Ti6In2O (#225), (111) surface plane, thickness t = 4.8 Å by DFT (r2SCAN) → mean nearest-neighbour distance 2.270 Å, slab thickness between the outermost nuclei 3.067 Å, separation of the closest pair of atoms 2.067 Å
NaReF6 (Fm-3m), (001) surface, 8.4 Å film by DFT (r2SCAN) → mean nearest-neighbour distance 1.931 Å, slab thickness between the outermost nuclei 8.073 Å, separation of the closest pair of atoms 1.844 Å